two H atoms trapped in an O vacancy in low-density amorphous InGaZnO4 (ρ = 5.24 g/cm³), mean value over the sites
functional: HSE06 + transition-state theory with r2SCAN prefactors
remark: a learned potential made the glass; not checked against measurements
log₁₀(k/s⁻¹), 2 M–H → H2 via the lowest barrier, charge state 0, 100 °C: -4.9
log₁₀(k/s⁻¹), 2 M–H → H2 via the lowest barrier, charge state 0, 250 °C: 0.2
log₁₀(k/s⁻¹), 2 M–H → H2 via the lowest barrier, charge state 0, 400 °C: 3.1